compound  symmetry  case  theory  remark  substitutional energy [eV]
NbSi  No. 198  Ta_{Nb} center, 1/16 substitution  r2SCAN+SOC  doubtful: it includes the strain energy of another functional's geometry  0.03
scheelite hafnium germanate  -  Ti_{Hf} center, 1/4 substitution  HSE06  doubtful: it includes the strain energy of another functional's geometry  2.62
Fr₂AlSb₂  No. 15  Pb_{Al} center, 1/6 substitution  GGA-PBEsol  -  0.39
orthorhombic AgCNS  No. 58  Fe_{Ag} center, 1/8 substitution  GGA-PBEsol  -  0.81
Sc₄AsS₄  No. 87  Ge_{As} center, 1/4 substitution  PET-MAD-S 1.6 (machine-learned potential)  -  1.75
Pt₃Al  No. 127  Au_{Al} center, 1/8 substitution  SevenNet-l3i5 (machine-learned potential)  -  3.29
beta-Ti₃Au  No. 223  Ag_{Ti} center, 1/24 substitution  GGA-PBEsol  -  1.09
Cd₃Zn₄Te₇  No. 1  As_{Te} center (site 3 of 7), 1/14 substitution  r2SCAN+D4  doubtful: it includes the strain energy of another functional's geometry  1.41
Ba₂PtCuSb₂  No. 187  Ge_{Sb} center (next to 3 Pt), 1/8 substitution  GGA-PBEsol  -  0.50
Ir3Co  C2/m  Pd substituting for Ir (next to 3 Co and 9 Ir), 1 in 27  r²SCAN  doubtful: it includes the strain energy of another functional's geometry  0.35
BaScAs  P4/nmm  Pb substituting for As, 1 in 8  r2SCAN+SOC  -  1.90
MgCo6P4  P-6m2  S substituting for P (9-fold site), 1 in 12  r2SCAN+SOC  doubtful: it includes the strain energy of another functional's geometry  1.43
ordered MoVS₂.₅Se₁.₅  No. 6  Nb_{V} center (next to 1 S and 5 Se), 1/4 substitution  r2SCAN+D3(BJ)  -  -0.39
Zr5Si3N  P63/mcm  Hf substituting for Zr (8-fold site), 1 in 20  r²SCAN  -  0.08
β-GaS  P63/mmc  Al substituting for S, 1 in 16  r2SCAN+rVV10  -  4.33
ordered SnS₁.₈Se₀.₂  No. 156  Ge_{Sn} center (site 5 of 5), 1/15 substitution  r2SCAN+D3(BJ)  -  0.97
ScAsTe  No. 129  Si_{As} center, 1/8 substitution  BEEF-vdW  doubtful: it includes the strain energy of another functional's geometry  0.59
NbTi₅C₆  No. 10  O_{C} center (site 2 of 4), 1/24 substitution  r²SCAN  -  -4.11
Ca4Cu  Pm-3m  Au substituting for Cu, 1 in 8  r²SCAN  -  -1.73
Ca₃Ag₂Al₇  No. 166  Cd_{Ag} center, 1/8 substitution  r2SCAN-L  doubtful: it includes the strain energy of another functional's geometry  0.38
Ag₂PbSnCl₆  No. 146  Te_{Cl} center (site 1 of 2), 1/24 substitution  GGA-PBEsol  doubtful  2.04
A15 Cr₃Ge  -  Sn_{Ge} center, 1/8 substitution  vdW-DF2  doubtful: it includes the strain energy of another functional's geometry  1.67
Zn₃Sn₂O₇  No. 36  Mg_{Zn} center (site 2 of 2), 1/12 substitution  r2SCAN+rVV10+SOC  doubtful: it includes the strain energy of another functional's geometry  -2.74
Hf₄Mn  No. 87  Zr_{Hf} center, 1/20 substitution  HSE06  -  0.03